Calculated properties

2D heterostructure MgAl2S4/SnS2
functional: r2SCAN+rVV10 with HSE06 band edges
electron barrier from the lower sheet into the upper: 2.00 eV

Al0.625Ga0.375As0.125Sb0.875/Ga0.125In0.875As heterostructure, coherently strained to (001)-oriented Ga0.125In0.875As
functional: HSE06 + SOC
electron barrier from the first layer into the second: -1.31 eV
hole barrier from the first layer into the second: 0.335 eV
calculated first layer's gap: 1.32 eV
calculated second layer's gap: 0.341 eV

Cmcm NbB(010) on Fm-3m MgO(100)
functional: r2SCAN+rVV10 with HSE06 band edges
remark: this method failed a lab check: a barrier's change between two metals on one substrate
electron barrier: 2.11 eV
hole barrier: 4.59 eV

MgAg(110) deposited on CaF2(111)
functional: r2SCAN+rVV10
shortest distance across: 2.07 Å
interface dipole: 1.55 eV

MoSi2(110) deposited on Pr2O2Te(103), coincidence cell 2
functional: r2SCAN+rVV10
remark: this method failed a lab check: work of separation
work of separation: 1.35 J/m²

SbTe [No. 164]
functional: r2SCAN+rVV10
volume: 32.5 Å³ per atom

Mo(100) on ferroelectric orthorhombic HfO2(100)
functional: r2SCAN+rVV10 with HSE06 band edges
remark: this method failed a lab check: a barrier's change between two metals on one substrate
electron barrier: 1.59 eV
hole barrier: 4.45 eV

I-4 ZnIn2Se4(100) on Pm-3m BaZrO3(100)
functional: r2SCAN+rVV10 with HSE06 band edges
valence offset (film less substrate): -0.991 eV
conduction offset (film less substrate): -3.85 eV